Simulation summary

| formula | symmetry | system | method | remark | surface formation energy [J m⁻²] |
|---|---|---|---|---|---|
| Co₃Al | Fm3̄m, #225 | (110)-oriented surface, film thickness 4.0 Å | MACE-MPA-0 (machine-learned potential) | - | 2.07 |
| Na₃Ba₃AsSb₂ | P6̄2m, #189 | (101̄0)-oriented surface, film thickness 7.2 Å | PET-OMat-S (machine-learned potential) | - | 0.50 |
| Ag5Al | P-3m1 | (10-10) surface, 10.0 Å film | DFT-PBEsol | - | 1.10 |
| Pb₃SnO₆ | R3̄, #148 | (112̄0)-oriented surface, film thickness 8.9 Å | DFT-PBEsol | - | 0.81 |
| CdInSbS | R3m, #160 | (112̄0)-oriented surface, film thickness 4.4 Å | r2SCAN+SOC | doubtful: it includes the strain energy of another functional's geometry | 0.30 |
| ZrAg₂In | Fm3̄m, #225 | (110)-oriented surface, film thickness 4.7 Å | PET-OMAD-S (machine-learned potential) | - | 1.10 |
| CoPt2Ge4 | C2/m | (010) surface, 8.3 Å film | DFT-HSE06 | doubtful: it includes the strain energy of another functional's geometry | 1.37 |
| Mg₄ScSe₅ | I4/mmm, #139 | (100)-oriented surface, film thickness 3.8 Å | DFT-r2SCAN | - | 0.68 |